N3≡Si• + NH2 near the polar-face Si3N4/Al0.25Ga0.75N interface, Al0.25Ga0.75N(000-1)/a-Si3N4, N face, interface 2, distance 1.0 Å into a-Si3N4
functional: HSE06
remark: one site in one model; shallow levels aren't counted; a lower structure may be missing
charge state with the lowest formation energy at every Fermi level in the Al0.25Ga0.75N gap: 0.00 e